{"formula": "Fe-Co-Ni compound Fe4Co3Ni", "sg": "Cmmm", "xc": "MACE-MPA-0 (machine-learned potential)", "mean atomic volume [Å3/atom]": 11.7}
{"formula": "lead titanium tin oxide Pb2TiSnO6", "sg": "P4/mmm", "xc": "GGA-PBEsol", "softest optical mode frequency at q = 0 (negative if unstable) [cm-1]": -205.0}